Computed values

Within HSE06, a sheet of SrGe2I6 is found to have a VBM depth below vacuum of 6.5 eV.
Within SCAN, the (010) MgSiPAs surface (space group Cc) (slab thickness = 16.5 Å) is found to have a VBM depth below vacuum of 5.5 eV.
The (010) surface of In3Al2As4Sb (space group Imm2) (8.5 Å film) was studied in HSE06, where its VBM depth below vacuum equals 5.1 eV.
the (001) BaSe3 surface (space group Cmcm) (slab thickness = 8.8 Å) was studied in r2SCAN+D4, where its VBM depth below vacuum equals 4.5 eV.
Within r²SCAN, the (11-20) ordered In0.75Al0.25As surface (space group P3m1) (slab thickness = 10.5 Å) is found to have a VBM depth below vacuum of 5.3 eV.
Within LDA, the (101) surface of BaMgBiH (space group P4/nmm) (8.4 Å film) is found to have a VBM depth below vacuum of 4.5 eV.
Within LDA, a (001) film of GeTe2 (about 12 Å thick, with S for the outermost Te) is found to have a VBM depth below vacuum of 5.3 eV.
the (11-20) CdHg3ZnTe5 surface (space group R3m) (slab thickness = 9.1 Å) was studied in BEEF-vdW, where its VBM depth below vacuum equals 5.3 eV.
the (010) CsNa2H2F surface (space group Immm) (slab thickness = 11.5 Å) was studied in HSE06, where its VBM depth below vacuum equals 4.5 eV.
A sheet of HfMo2O8 (space group P-3m1) (2L) was studied in HSE06, where its VBM depth below vacuum equals 10.0 eV.
Within HSEsol, the (110) ordered Mg0.5Hg0.5S surface (space group Pmc2_1) (slab thickness = 10.6 Å) is found to have a VBM depth below vacuum of 6.7 eV.
Within LDA, a (111) film of Cs2MnBr6 (thickness t ≈ 12 Å (ordered-cell indices)) is found to have a VBM depth below vacuum of 5.8 eV.